With r2SCAN, we obtain for Ba2C2I (C2/c) a lattice constant a of 16.68 Å, a lattice constant b of 4.719 Å, a lattice constant c of 7.908 Å, a density of 4.629 g/cm³, a mean distance to the nearest neighbour of 2.348 Å and a β of the conventional cell of 101.1 °.

Calculations on fluorite-type germania with LDA yield a density of states within about 0.2 eV of the Fermi level of 0.106 states/eV per atom.

With rVV10, we obtain for C7H6FN3O4S2 (No. 1) ((001) plane strained biaxially by -1.2%) (remark: doubtful: the cell isn't fully relaxed) a volume of 10.9 Å³ per atom.

With PBEsol, we obtain for YCa3NP2 (No. 71) (uniaxial strain ∥ [001]: -1.5%) a calculated band gap of 0.46 eV.

Calculations on Al6Ga4TiHf (No. 121) with PBEsol yield a density of states within about 0.4 eV of the Fermi level of 0.428 states/eV per atom.

With OFR2, we obtain for AlFe3Mo2 (No. 123) a density of states within about 0.2 eV of the Fermi level of 0.705 states/eV per atom, a spin polarisation near the Fermi level of 30.80 % and a largest spin moment on one atom of 1.951 μB.

With PBEsol, we obtain for Mn4WV (No. 164) (lattice parameters set to NbWMn4 values) a bulk modulus of 235 GPa.

Calculations on C7H7NO2Se4 (No. 14) (lattice parameters set to C7H7NO2S4 values) with rMS-RPBEl yield an electron effective mass of 2.27 electron masses.

With PBEsol, we obtain for CaSrO2 (No. 164) (P-3m1-type order, 25% pairs of dissimilar atoms) a volume of 15.0 Å³ per atom.

Calculations on Co2PdSiO4 (Fmm2) (-3% biaxial strain in the (001) plane) with PBEsol yield a largest spin moment on one atom of 2.256 μB, an energy relative to the unstrained cell of 9.041 meV/atom and a mean in-plane stress, positive in tension of -4.295 GPa.

With LDA+U, we obtain for vanadium oxyphosphate (VPO5) (No. 129) (initial symmetry P4/nmm) a calculated band gap of 1.55 eV.

With LDA, we obtain for SnWS4 (No. 59) (remark: doubtful: it relaxed to a cell whose proportions differ from the given one's by over 8%) a volume of 19.6 Å³ per atom.

With r2SCAN, we obtain for BiScBa2N6 (No. 123) (uniaxial strain ∥ [110]: +0.8%) a density of states within about 0.2 eV of the Fermi level of 1.050 states/eV per atom, an energy relative to the unstrained cell of 0.132 meV/atom and a uniaxial stress, positive in tension of 0.407 GPa.

With rVV10, we obtain for Ta4Ti4TeSe3 (No. 107) (lattice parameters set to Hf4Ta4TeSe3 values) a density of states within about 0.4 eV of the Fermi level of 0.768 states/eV per atom, a shear modulus (Hill average) of 27.98 GPa, a Young's modulus (Hill average) of 65.45 GPa, an elastic constant C13 of 6.96 GPa, an elastic constant C44 of 14.22 GPa and a transverse speed of sound in a polycrystal of 1.850 km/s.

With r2SCAN, we obtain for CoMo4Nb5 (No. 123) a volume of 16.2 Å³ per atom.

With AM05, we obtain for FeLuNO (No. 123) (moments aligned in the same direction) a density of states within about 0.4 eV of the Fermi level of 0.624 states/eV per atom, a spin polarisation near the Fermi level of -76.05 % and a largest spin moment on one atom of 3.379 μB.